DFT results

According to HSE06-D3(BJ) on r2SCAN+rVV10 geometries, a bilayer of H-MoSTe (S-Mo-Te from the bottom) on H-MoSTe (Te-Mo-S from the bottom) in AbA AcA stacking (sites lettered from the bottom, anions in capitals) (remark: not checked against measurements; sensitive to the layer spacing, which this method didn't relax) has a ΔE_tot w.r.t. AbA BaB stacking of 119.34 meV per unit cell.